First-principles data

Formula  Symmetry  System  Functional  Remark  Result  experiment
Y4InSe3  I4/mmm  (100) surface, 8.7 Å film  DFT-HSE06  doubtful  DOS near E_F (about ±0.2 eV) 0.277 states/eV per atom  -
HgS  Pmn2_1  (100) surface, 3.8-Å-thick slab  HSEsol  -  VBM depth below vacuum 5.85 eV  HgS (phase not stated): ionisation energy = 5.9 eV (photoelectric threshold)
K4O4Th  C2/m  (010) surface, 5.6-Å-thick slab  DFT-r2SCAN  -  surface formation energy 0.74 J/m²  -
In3Al2NP4  Cm  neutral P vacancy (next to 2 Al and 2 In), 30-atom cell  DFT-r2SCAN  -  average outward relaxation of the first-neighbor shell around the defect -0.034 Å; greatest distance moved by any host atom 0.552 Å  -
GaSr4Zn3  Pmm2  neutral vacant zinc site (VZn) (site 1 of 3), 32 atoms/cell  DFT-r2SCAN  -  DOS near E_F (about ±0.4 eV) 0.758 states/eV per atom  -
LuNaPo2  R-3m  -  DFT-PBEsol  -  mean atomic volume 32.1 Å3/atom  -
Co3Ni  Pm-3m  (111) surface, 8.0 Å film  DFT-PBEsol  doubtful  near-E_F spin polarization -75.03 %  -
Au3Ba2  R-3m  -  DFT-r2SCAN  -  DOS near E_F (about ±0.2 eV) 0.537 states/eV per atom  -